{"compound": "polar orthorhombic (Pca21) Hf0.5Zr0.5O2 with Sr on 3.12% of the cation sites and compensating vacancies on 1.56% of the O sites", "system": "(001) film at -3% biaxial strain, one quasi-random Zr16Hf15SrO63 cell", "method": "r²SCAN+rVV10", "ρ [g cm⁻³]": 8.371, "effective frequency of the polar lattice vibrations [cm^-1]": 327}
{"compound": "a-InGaZnO (In:Ga:Zn = 1:4:1)", "system": "Zn atom (bonded to 4 O at 1.89 to 2.14 Å), pristine structure from quench run 1", "method": "DFT (r2SCAN)", "remark": "such values missed their lab check; a learned potential made the glass", "⁶⁷Zn C_Q [MHz]": 19.3, "ηQ": 0.76}
{"compound": "Si(110), with one H on each top Si atom versus amorphous SiO2 with 4.1 OH per nm²", "system": "initial uptake of B2H6 with no inhibitor, p_precursor = 10 Pa", "method": "transition-state theory on HSE06-D3(BJ)//r²SCAN+rVV10 (no better than guessing on published processes)", "remark": "r2SCAN+rVV10 missed its lab check on sticking probabilities; first steps on ideal surfaces, not a film's selectivity; one patch of a glass that a learned potential made; the slab has a lower form; this approach missed its lab check on selectivity; uptake on H-terminated Si(110) may be too low", "log10 of the uptake rate on H-terminated Si(110) over that on SiO2 (400 °C)": -5.8, "log10 of the uptake rate on H-terminated Si(110) over that on SiO2 (500 °C)": -5.0, "log10 of the uptake rate on H-terminated Si(110) over that on SiO2 (600 °C)": -4.3}
{"compound": "Ruddlesden-Popper-type Ca₄Zr₃O₁₀", "system": "sp. gr. P21/c, zero applied stress", "method": "r²SCAN+rVV10", "remark": "not checked against measurements; the Ruddlesden-Popper cell can't hold tilts that may lower it", "avg. bond distance for Ca [Å]": 2.399, "minimum bond length around Ca [Å]": 2.249, "effective co-ordination number of calcium": 5.7, "maximum calcium offset with respect to its site in the ideal structure [Å]": 0.34, "avg. bond distance for Zr [Å]": 2.099, "minimum bond length around Zr [Å]": 2.064}
{"compound": "c-silicon", "system": "Clᵢ-C_Si, charge +1, C1 symmetry, local vibrational mode: the 3rd highest of 3", "method": "DFT (r2SCAN)", "harmonic vibrational frequency [cm^-1]": 581, "harmonic frequency calculated in the 64-atom host supercell with one k-point [cm^-1]": 579, "harmonic vibrational wavenumber after ¹²C → ¹³C isotopic substitution of the defect's C [cm^-1]": 564}
{"compound": "a-InGaZnO (In:Ga:Zn = 1:2:1)", "system": "O atom (bonded to 1 Ga and 3 Zn at 1.92 to 2.05 Å), pristine structure from quench run 1", "method": "LAK on r²SCAN geometries", "remark": "such values missed their lab check; a learned potential made the glass", "¹⁷O QCC (C_Q) [MHz]": 1.24}
{"compound": "amorphous SiOCN containing 11 atomic percent hydrogen (modeled as Si₄₀O₄₀N₁₈C₁₀H₁₄)", "system": "one Ne atom, most stable site in a single supercell, center 2.57 Å from the nearest unperturbed host atom, shortest guest–host distance d(Ne–H) = 2.57 Å, static", "method": "r²SCAN+rVV10", "remark": "the glass is a bond-switching model", "highest harmonic eigenfrequency of the guest with the glass immobilised [cm^-1]": 60, "harmonic vibrational frequency of the guest's 2nd highest mode with the glass atoms frozen [cm^-1]": 40, "3rd highest harmonic frequency of the guest (host atoms fixed) [cm^-1]": 30}
{"compound": "single HCl molecule on suspended single-layer h-BN containing a one-ring, six-atom vacancy with 6 singly H-terminated edge atoms", "system": "physically adsorbed", "method": "r²SCAN+rVV10", "calculated Γ–Γ electronic gap with 72 membrane atoms per supercell [eV]": 4.97}
{"compound": "product complex of the vapor-phase ligand redistribution BBr₃ + AlH(CH₃)₂ → BHBr₂ + Al(CH₃)₂Br", "system": "singlet state", "method": "ωB97X-D3(BJ)", "S − ΣS(free reactants) at 298 K, 1 bar [J/(mol K)]": -169.0, "bond length d_Br–Al of the additional bond between the two reacting species [Å]": 2.46, "Mayer bond order of the extra bromine–aluminum bond connecting the two reactant fragments": 0.59, "Σq_Hirshfeld (atoms of reactant 1) [e]": -0.04}
{"compound": "CuAl2", "space_group": "I4/mcm", "system": "In on Cu's site, rich limits set by the pure elements or spontaneous vacancies, ignoring other compounds", "method": "RPBE on r²SCAN geometries", "remark": "not checked against measurements", "heat of solution of bulk indium at the Cu-rich limit [eV]": 1.88, "heat of solution of bulk indium at the Al-rich limit [eV]": 1.43}
{"compound": "the transition state of the gas-phase addition MoO2F2 + HCHO → Mo(HCOO)(OH)F2", "system": "singlet path, step 1 of 2", "method": "ωB97X-D3(BJ)", "imaginary frequency ν‡ (absolute value) [cm^-1]": 358, "bond length d_Mo–C of the additional bond between the two reacting species [Å]": 2.52, "Mayer bond order of the extra molybdenum–carbon bond connecting the two reactant fragments": 0.12, "bond length d_Mo–O of the additional bond between the two reacting species [Å]": 2.12, "Mayer bond order of the extra molybdenum–oxygen bond connecting the two reactant fragments": 0.57, "bond length d_O–C of the additional bond between the two reacting species [Å]": 1.88}
{"compound": "clean Mo(110)", "system": "Si atom (in SiH; bonded to H, and to 4 Mo of the surface) of the adsorbed product of the step SiH2* → SiH* + H* (earlier: SiH4 dissociates at its bond to H, then the fragment gives H to the face), adsorbate coverage of 0.89 per nm²", "method": "PBEsol ΔSCF on r²SCAN+rVV10 geometries", "remark": "its lab check passed, but had no case like this; the product may have lower forms", "Fermi-referenced Si 2p3/2 XPS binding energy calibrated to a single measured peak [eV]": 98.79}
{"compound": "bare Cu(111)", "system": "surface Cu atom (bonded to 9 Cu, and to Cl of the adsorbate; level with the adsorbate-free surface's top heavy atom; one of 4 alike) beside reacted Si(nPr)Cl3 (split into C3H7Cl2Si (on Cu) and Cl (on Cu)), coverage 1.14 per nm²", "method": "r²SCAN+rVV10", "remark": "other products may be lower", "d_min(Cu–Cu) [Å]": 2.50, "largest bond length d(Cu–Cu) [Å]": 2.59, "interatomic distance of the Cu-Cl bond (substrate to adsorbate) [Å]": 2.39}
{"compound": "an isolated pair of neutral Xe and Ba atoms", "system": "lowest electronic state found, relative to the separate atoms", "method": "scalar-relativistic LDA", "remark": "not checked against measurements", "interaction energy at a separation of 3.75 Å [eV]": -0.009, "interaction energy at a separation of 4 Å [eV]": -0.037, "interaction energy at a separation of 4.4 Å [eV]": -0.056}
{"compound": "amorphous In-Zn oxide (In:Zn = 1:3)", "system": "Zn atom (bonded to 4 O; 2.63 Å from the defect) at an O vacancy (charge 0; the missing O was bonded to 2 In and 2 Zn; nearest metals In at 1.7 Å, Zn at 2.3 Å, In at 2.5 Å, Zn at 2.6 Å and Zn at 3.1 Å)", "method": "LAK on r²SCAN geometries", "remark": "such values missed their lab check; a learned potential made the glass; it may ionize in a larger cell; includes a lasting rearrangement of the glass", "⁶⁷Zn C_Q [MHz]": -25.9}
{"compound": "clean Co(0001)", "system": "C atom (in C2H5S; bonded to 2 H, C and S) of the adsorbed product of the step EtSH → SEt* + H* (EtSH dissociates at a bond to H), adsorbate coverage of 1.19 per nm²", "method": "r²SCAN ΔSCF on r²SCAN+rVV10 geometries", "remark": "not checked against measurements; the product may have lower forms", "core-level C 1s binding-energy shift (relative to C bonded to 2 H, C and S in gaseous EtSH, after adding the adsorbate-free surface's work function) [eV]": -1.60, "initial-state part of the C 1s shift (relative to C bonded to 2 H, C and S in gaseous EtSH, after adding the adsorbate-free surface's work function) [eV]": 1.31, "final-state (screening) part of the C 1s shift (relative to C bonded to 2 H, C and S in gaseous EtSH, after adding the adsorbate-free surface's work function) [eV]": -2.91}
{"compound": "isolated slab with 2 metal-atom layers built from bulk P21/c HfO₂ in the (001) orientation", "system": "O → 2 F substitution, 2 per 26 Å² on each side", "method": "one-shot HSE06 on r²SCAN+rVV10 orbitals and geometries", "remark": "not checked against measurements", "surface energy σ (mean of both faces, relative to the crystal and free HF and H2O at 0 K) [J/m2]": -1.0, "formation energy relative to bulk monoclinic P21/c and gas-phase HF and H₂O at 0 K [meV per cation]": -803.3, "formation energy of the F-substituted slab from the clean slab and HF with loss of H₂O, per O replaced by 2 F (negative if favourable) [eV]": -2.335, "ionisation energy minus that of the adsorbate-free film (taken from the bulk valence band edge, mean of both sides) [eV]": 2.23}
{"compound": "the aqueous cleavage of the Ge-H bond of Ge(SiH3)2(OH)-H (a cluster model of SiGe) by OH⁻", "system": "3 further explicit waters, etchant at 1 mol/L, associative path", "method": "LC-ωPBE-D3(BJ)/SMD//B3LYP-D4", "remark": "this method missed its lab check; the change with temperature is unreliable; rough, as its top isn't a saddle; ωB97M-V's barriers for Ge and SiGe are far above those from measured etch rates", "lg(k/s⁻¹) per bond from Eyring theory at 80 °C and c(etchant) = 1 mol/L": -4.6}
{"compound": "the reaction PFO* → PO* + F* on Rh(111)", "method": "rev-vdW-DF2", "remark": "not checked against measurements", "energy change of the surface reaction, each species adsorbed on its own [eV]": 0.38}
{"compound": "monoclinic arsenic triselenide", "system": "Siᵢ", "method": "r²SCAN+rVV10", "QTAIM charge of the Si atom with the defect in the +2 charge state [e]": 1.92, "QTAIM charge of the Si atom with the defect in the 0 charge state [e]": 1.93}
{"compound": "the gas-phase dissociative ionization e⁻ + GaMeF → GaF + CH3⁺ + 2 e⁻", "method": "r²SCAN-D4//ωB97X-D3(BJ)", "remark": "not checked against measurements", "thermodynamic threshold (T = 0 K) [eV]": 10.90}
{"compound": "*AlHI₂ → *AlHI + *I on the Al/Sc-terminated Al₃Sc(111) facet", "method": "r²SCAN+rVV10//rev-vdW-DF2", "remark": "this method puts whole depositions too far uphill", "energy change of the surface reaction, each species adsorbed on its own [eV]": -0.25}
{"compound": "gaseous VBr4⁻", "system": "triplet, anion of: vanadium tetrabromide", "method": "ωB97X-D3(BJ)", "distance between the central V atom and a coordinating Br atom [Å]": 2.375, "smallest Br–V–Br bond angle [deg]": 109, "largest bromine–vanadium–bromine bond angle [deg]": 110}
{"compound": "beta-silicon nitride", "system": "P_Si-C_N, charge 0, C1 symmetry, local vibrational mode: the highest of 2", "method": "HSE06 at r²SCAN's lattice", "remark": "may lie within the host's longitudinal optical band", "harmonic vibrational frequency [cm^-1]": 1169}